First-principles data

TASK on r2SCAN+rVV10 geometries run on a shorted capacitor of polar (Pca21) Hf0.5Zr0.5O2 (001) between Ti-ended TiN(111) electrodes, 8 cation planes thick, ordered alloy, rock-salt TiN strained to fit the film, abrupt single-domain model, polarization counted from cubic fluorite, with Nb in place of all the outermost cations and 1/2 O added for each outermost cation at its top interface, polarized toward the top interface (remark: not checked against measurements; the reference film became distorted at an interface) finished: top-interface CBO shift from the stoichiometric-interface value = 1.12 eV
LDA on r2SCAN+rVV10 geometries run on (001)-oriented polar orthorhombic ZrO2 (space group Pca2_1) between short-circuited (110)-oriented tungsten electrodes, 8 cation planes thick, bcc W strained to fit the film, abrupt single-domain model, polarization counted from cubic fluorite, with 1/2 O removed and 1/2 F added for each outermost cation at its top interface, polarized away from the top interface (remark: not checked against measurements) finished: top-interface CBO shift from the stoichiometric-interface value = -0.18 eV